[GGA-PBEsol] α-cristobalite SiO2(101) with 4.9 single silanols per nm², band of the bend of OH bonded to Hf and Si (one mode per cell) at the reacting site before the step O-Hf(NEtMe)(OH)2* + H2O → O-Hf(OH)3* + HNEtMe (earlier: Hf(NEtMe)4 binds at O-H and loses NEtMe as HNEtMe, then H2O replaces the grafted group's NEtMe with OH, releasing HNEtMe (twice)), 1.6 nm² cell (remark: such values missed their lab check in r2SCAN+rVV10): harmonic wavenumber = 933 1/cm
[rev-vdW-DF2] a-InGaZnO4 terminated by OH at an areal density of 6.9 nm⁻², band of the C-C stretch of CH3 bonded to C (mixed with the skeletal bend at SiH2 bonded to N and O; bend of OH bonded to Ga and In; the 4th highest in wavenumber of 4 such; one mode per cell) at the reacting site before the step O-SiH2(NHtBu)* + H2O → O-SiH2(OH)* + tBuNH2 (earlier: SiH2(NHtBu)2 binds at O-H and loses NHtBu as tBuNH2), simulation cell of 1.2 nm² (remark: such values missed their lab check in r2SCAN+rVV10; one small patch, and a learned potential made the glass): harmonic wavenumber = 724 1/cm
[GGA-PBEsol] H-terminated Si(100)-(2×1) (one H per dimer atom), band of the skeletal bend at C bonded to three C and Ru (mixed with the skeletal bend at Ru bonded to five C and two Si; the lower in wavenumber of 2 such; one mode per cell) at the reacting site after the step Si-H* + Ru(EtCp)(dmpd) → Si-Ru(EtCp)* + Hdmpd (dmpd = 2,4-dimethylpentadienyl), simulation cell of 1.2 nm² (remark: the product may have lower forms): harmonic wavenumber = 432 1/cm
[GGA-PBEsol] Ru(0001), with a quarter layer of O in hcp hollows (2×2), band of the skeletal bend at C bonded to three C, Pt and Ru (mixed with the skeletal bend at CH bonded to two C and Pt; Ru-C stretch of CH2 bonded to C and Ru; the 3rd highest in wavenumber of 4 such; one mode per cell) at the reacting site after the step Pt(MeCp)Me3 → C9H15Pt* + H* (Pt(MeCp)Me3 dissociates at a C-H bond of the ring's methyl), simulation cell of 1.0 nm² (remark: such values missed their lab check in r2SCAN+rVV10; the product may have lower forms): harmonic wavenumber = 376 1/cm